{"compound": "lone lead adatom on suspended monolayer 1H-MoTe2 with a molybdenum monovacancy", "system": "adsorption site, 62-atom periodic sheet", "method": "HSE06+rVV10 on r2SCAN+rVV10 geometries", "highest occupied eigenvalue aligned to the electrostatic vacuum potential on the atom's side [eV]": -4.81, "lowest unoccupied molecular orbital (LUMO) energy with respect to the vacuum on the atom's side of the sheet [eV]": -4.17}